formula; case; theory; remark; result
clean Rh(111) single-crystal surface; ordered monolayer of the carboxylic acid C9H18O2 (R-COOH → RCOO* + ½ H2, R = octyl), molecular coverage 4.6 nm⁻², 2 per periodic cell; r2SCAN+rVV10 on rev-vdW-DF2 geometries; "this kind of calculation missed its lab check; such changes were mostly too negative"; work function shift relative to the uncoated surface -1.58 eV
bare monoclinic WO3(001); ordered monolayer of the thiol C11H25NS (R-SH → RS* + H*, R = 11-aminoundecyl, H* on a surface anion), 1.84 molecules per nm², 1 per cell; optB88-vdW on rev-vdW-DF2 geometries; "this kind of calculation missed its lab check; such changes were mostly too negative; protons moved, so the layer isn't quite the equation's product"; change in work function after coating, taken as the vacuum-level step with band bending neglected -1.62 eV
pristine (10-10) surface of wurtzite ZnO; ordered monolayer of the amine C12H27N (R-NH2 → RNH2*, R = dodecyl), molecular coverage 2.98 nm⁻², 1 per periodic cell; optB88-vdW on rev-vdW-DF2 geometries; "this kind of calculation missed its lab check; such changes were mostly too negative"; change in work function after coating, taken as the vacuum-level step with band bending neglected -2.05 eV
bare CoSi2(111), ending in a Si-Co-Si trilayer; ordered monolayer of the phosphonic acid C6H7O3P (R-PO(OH)2 → RPO3H* + ½ H2, R = phenyl), molecular coverage 3.28 nm⁻², 2 per periodic cell; optB88-vdW on rev-vdW-DF2 geometries; "this kind of calculation missed its lab check; such changes were mostly too negative; noisy by about 0.05 eV; a proton has passed between the heads, so the equation gives their average form"; work function shift relative to the uncoated surface -1.55 eV
adsorbate-free AlN(10-10); ordered monolayer of the amine C10H6F17N (R-NH2 → RNH2*, R = 1H,1H,2H,2H-perfluorodecyl), molecular coverage 2.16 nm⁻², 1 per periodic cell; rev-vdW-DF2; "this kind of calculation missed its lab check; such changes were mostly too negative; protons moved, so the layer isn't quite the equation's product"; change in work function after coating, taken as the vacuum-level step with band bending neglected -0.89 eV
bare tetragonal SrTiO3(001), TiO2-ended; ordered monolayer of the alcohol C12H26O (R-OH → RO* + H*, R = dodecyl, H* on a surface anion), molecular coverage 4.95 nm⁻², 3 per periodic cell; BEEF-vdW on rev-vdW-DF2 geometries; "this kind of calculation missed its lab check; such changes were mostly too negative; protons moved, so the layer isn't quite the equation's product"; change in work function after coating, taken as the vacuum-level step with band bending neglected -1.12 eV
clean Cu(110) single-crystal surface; ordered monolayer of the carboxylic acid C7H6O2 (R-COOH → RCOO* + ½ H2, R = phenyl), molecular coverage 3.19 nm⁻², 2 per periodic cell; r2SCAN+rVV10 on rev-vdW-DF2 geometries; "this kind of calculation missed its lab check; such changes were mostly too negative; a thicker slab binds a little more weakly"; work function shift relative to the uncoated surface -0.53 eV
bare TiO2(110) in the rutile structure; ordered monolayer of the carboxylic acid C7H5F9O2 (R-COOH → RCOO* + H*, R = 1H,1H,2H,2H-perfluorohexyl, H* on a surface anion), molecular coverage 2.61 nm⁻², 1 per periodic cell; r2SCAN+rVV10 on rev-vdW-DF2 geometries; "this kind of calculation missed its lab check; sensitive to the slab's thickness; such changes were mostly too negative"; change in work function after coating, taken as the vacuum-level step with band bending neglected -0.26 eV
adsorbate-free NiAl(110); ordered monolayer of the phosphonic acid C4H11O3P (R-PO(OH)2 → RPO3H* + ½ H2, R = butyl), molecular coverage 4.33 nm⁻², 1 per periodic cell; BEEF-vdW on rev-vdW-DF2 geometries; "this kind of calculation missed its lab check; such changes were mostly too negative"; work function shift relative to the uncoated surface -1.86 eV
clean Ta(110) single-crystal surface; ordered monolayer of the alkyne C8H6 (R-C≡CH → RCC* + ½ H2, R = phenyl), molecular coverage 4.35 nm⁻², 2 per periodic cell; r2SCAN+rVV10 on rev-vdW-DF2 geometries; "this kind of calculation missed its lab check; such changes were mostly too negative"; work function shift relative to the uncoated surface -0.89 eV
adsorbate-free RuO2(110); ordered monolayer of the alcohol C8H18O (R-OH → RO* + H*, R = octyl, H* on a surface anion), molecular coverage 5.1 nm⁻², 2 per periodic cell; BEEF-vdW on rev-vdW-DF2 geometries; "this kind of calculation missed its lab check; r2SCAN+rVV10's magnetism here may be an artefact; such changes were mostly too negative; protons moved, so the layer isn't quite the equation's product; without spin, though the layer may be magnetic"; work function shift relative to the uncoated surface -1.29 eV
bare Ir(111); ordered monolayer of the alcohol C12H26O (R-OH → RO* + ½ H2, R = dodecyl), 5.24 molecules per nm², 1 per cell; rev-vdW-DF2; "this kind of calculation missed its lab check; such changes were mostly too negative"; work function shift relative to the uncoated surface -1.25 eV
bare Pt(111); ordered monolayer of the alcohol C10H5F17O (R-OH → RO* + ½ H2, R = 1H,1H,2H,2H-perfluorodecyl), 3 molecules per nm², 1 per cell; rev-vdW-DF2; "this kind of calculation missed its lab check; such changes were mostly too negative"; work function shift relative to the uncoated surface -0.34 eV
Si(111), with one OH on each top Si atom; ordered monolayer of the aminosilane C10H17NSi (O-H* + R-SiMe2(NMe2) → O-SiMe2R* + HNMe2, R = phenyl), molecular coverage 3.13 nm⁻², 2 per periodic cell; optB88-vdW on rev-vdW-DF2 geometries; "this kind of calculation missed its lab check; such changes were mostly too negative; includes a rearrangement of the surface"; change in work function after coating, taken as the vacuum-level step with band bending neglected -0.30 eV
bare GaN(10-10); ordered monolayer of the carboxylic acid C7HF5O2 (R-COOH → RCOO* + H*, R = pentafluorophenyl, H* on a surface anion), 2.43 molecules per nm², 2 per cell; optB88-vdW on rev-vdW-DF2 geometries; "this kind of calculation missed its lab check; such changes were mostly too negative"; change in work function after coating, taken as the vacuum-level step with band bending neglected -0.47 eV
clean Pd(111) single-crystal surface; ordered monolayer of the thiol C4H10S (R-SH → RS* + ½ H2, R = butyl), molecular coverage 3.81 nm⁻², 1 per periodic cell; r2SCAN+rVV10 on rev-vdW-DF2 geometries; "this kind of calculation missed its lab check; r2SCAN+rVV10's magnetism here may be an artefact; such changes were mostly too negative"; work function shift relative to the uncoated surface -1.53 eV
bare β-Ga2O3(010); ordered monolayer of the amine C6H7N (R-NH2 → RNH2*, R = phenyl), 1.46 molecules per nm², 1 per cell; rev-vdW-DF2; "this kind of calculation missed its lab check; such changes were mostly too negative"; change in work function after coating, taken as the vacuum-level step with band bending neglected -1.59 eV
bare SnO2(110) in the rutile structure; ordered monolayer of the sulfonic acid C18H38O3S (R-SO3H → RSO3* + H*, R = octadecyl, H* on a surface anion), molecular coverage 4.66 nm⁻², 2 per periodic cell; r2SCAN+rVV10 on rev-vdW-DF2 geometries; "this kind of calculation missed its lab check; sensitive to the slab's thickness; such changes were mostly too negative; not every molecule is bonded to the surface"; change in work function after coating, taken as the vacuum-level step with band bending neglected -1.25 eV
adsorbate-free Cu2O(111); ordered monolayer of the carboxylic acid C12H25NO2 (R-COOH → RCOO* + H*, R = 11-aminoundecyl, H* on a surface anion), molecular coverage 4.84 nm⁻², 3 per periodic cell; rev-vdW-DF2; "this kind of calculation missed its lab check; such changes were mostly too negative; a non-stoichiometric surface may be more stable; not every molecule is bonded to the surface; protons moved, so the layer isn't quite the equation's product; includes a rearrangement of the surface"; change in work function after coating, taken as the vacuum-level step with band bending neglected -2.38 eV
bare Ni(111); ordered monolayer of the carboxylic acid C11H5F17O2 (R-COOH → RCOO* + ½ H2, R = 1H,1H,2H,2H-perfluorodecyl), 2.4 molecules per nm², 1 per cell; BEEF-vdW on rev-vdW-DF2 geometries; "this kind of calculation missed its lab check; such changes were mostly too negative"; work function shift relative to the uncoated surface 0.49 eV
adsorbate-free MgO(100); ordered monolayer of the sulfonic acid C12H26O3S (R-SO3H → RSO3* + H*, R = dodecyl, H* on a surface anion), molecular coverage 3.79 nm⁻², 1 per periodic cell; r2SCAN+rVV10 on rev-vdW-DF2 geometries; "this kind of calculation missed its lab check; such changes were mostly too negative"; change in work function after coating, taken as the vacuum-level step with band bending neglected 0.93 eV
clean Au(111) single-crystal surface; ordered monolayer of the phosphonic acid C4H11O3P (R-PO(OH)2 → RPO3* + H2, R = butyl), molecular coverage 3.92 nm⁻², 2 per periodic cell; BEEF-vdW on rev-vdW-DF2 geometries; "this kind of calculation missed its lab check; such changes were mostly too negative; without the herringbone reconstruction"; work function shift relative to the uncoated surface 0.35 eV
clean Ag(111) single-crystal surface; ordered monolayer of the carboxylic acid C7HF5O2 (R-COOH → RCOO* + ½ H2, R = pentafluorophenyl), molecular coverage 3.97 nm⁻², 2 per periodic cell; optB88-vdW on rev-vdW-DF2 geometries; "this kind of calculation missed its lab check; such changes were mostly too negative; noisy by about 0.05 eV"; work function shift relative to the uncoated surface 1.09 eV
adsorbate-free RuAl(110); ordered monolayer of the thiol C6H5F9S (R-SH → RS* + ½ H2, R = 1H,1H,2H,2H-perfluorohexyl), molecular coverage 2.66 nm⁻², 1 per periodic cell; rev-vdW-DF2; "this kind of calculation missed its lab check; r2SCAN+rVV10's magnetism here may be an artefact; such changes were mostly too negative"; work function shift relative to the uncoated surface 0.09 eV